{"compound": "β-GaHO2", "system": "point defect Mg_Ga, site fraction 1/8", "method": "DFT (LDA)", "net magnetic moment of the simulation cell (spin only) [μ_B]": 1, "largest local spin magnetic moment μ_spin [μ_B]": 0.205}